the sulfur–cesium neutral-atom pair in isolation (zero of energy at infinitely separated atoms, lowest electronic state obtained) was studied in scalar-relativistic ωB97M-V (remark: not checked against measurements), where its interatomic potential energy U(r) at r = 1.2 Å equals 80.19 eV, its interatomic potential energy U(r) at r = 1.3 Å equals 53.97 eV, its interatomic potential energy U(r) at r = 1.4 Å equals 35.85 eV, its interatomic potential energy U(r) at r = 1.5 Å equals 23.65 eV, its interatomic potential energy U(r) at r = 1.6 Å equals 15.47 eV and its interatomic potential energy U(r) at r = 1.8 Å equals 6.034 eV.
Within CCSD(T)//ωB97X-D3(BJ), dissociative electron ionisation of an isolated Ir(CO)(PF₃) molecule into Ir(CO)⁺, neutral PF₃ and 2 outgoing electrons (remark: not checked against measurements) is found to have a thermodynamic threshold (T = 0 K) of 10.51 eV.
the reaction chd* → cyclo[CH2CHCHCHCHCH]* + H* on Si-terminated C54-TiSi2(111) (chd: 1,3-cyclohexadiene) was studied in rev-vdW-DF2 (remark: this method missed its lab check), where its activation energy (Ea) relative to the adsorbed reactant state equals 0.74 eV and its saddle-point energy with respect to the gaseous reactant equals -0.12 eV.
Within r²SCAN + Landauer transport, the bcc-Mo(110)/C49-ZrSi₂(001) heterointerface (stacking from bottom to top, 12:3 coincidence cell, strain ≤ 1.9%, close-packed rows rotated by 17° from one crystal to the next) (remark: this method missed its lab check on sharp joins of pure metals; an idealized interface; may not be converged) is found to have an area-specific resistance of 3.19 fΩ m², a mean reflection coefficient for electrons arriving from the bottom Mo layer of 82.7 %, an average reflection probability of electrons arriving from the overlying ZrSi₂ of 46.4 % and an areal Landauer conductance of 0.2021 ×10¹⁵ S/m².
Within r²SCAN with HSE06 band edges, a lithium substitutional on germanium in zinc-blende GeSi (chemical potentials referenced to the elemental phases) (remark: not converged with the cell's size; not checked against measurements) is found to have an energy of defect formation with the Fermi level at the gap centre of 2.97 eV and a most stable charge state with the Fermi level at midgap of -1 e.
the gas-phase dissociation SiCl2(NHtBu)⁺ → SiCl(NHtBu) + Cl⁺ was studied in ωB97M-V//ωB97X-D3(BJ) (remark: not checked against measurements), where its fragmentation energy at 0 K equals 9.03 eV.
An O atom (bonded to 2 In, 1 Ga and 1 Zn at 1.86 to 2.34 Å) in amorphous In-Ga-Zn oxide (In:Ga:Zn = 5:1:6) (defect-free, quenched sample 4) was studied in r²SCAN with semicore states (remark: such values missed their lab check; a learned potential made the glass), where its ¹⁷O quadrupole coupling C_Q (eQV_zz/h) equals -3.08 MHz.
Within RPBE//rev-vdW-DF2, the dissociation of adsorbed N₂H₄ into 2 adsorbed NH₂ on Ru(0001) at an acac precoverage of 2.5 nm⁻² (1.59 nm² cell, acac: acetylacetonate) is found to have an activation energy (Ea) relative to the adsorbed reactant state of 0.55 eV and a reverse activation barrier from the separately adsorbed products of 1.77 eV.